Computed values

formula & method & remark & nearest-neighbour distance to Rh at the foot of the step [Å] & adatom Bader charge at the step's foot [e] & magnitude of the Hirshfeld-partitioned spin moment at the step foot [μB] \\
\hline
single Rh adatom at an In-substituted B-type step of Rh(111), with every second edge atom replaced by In & DFT-PBEsol & the adatom is metastable, as it's lower once it enters or rearranges the surface; the added element's arrangement is assumed & 2.50 & -0.10 & 0.00 \\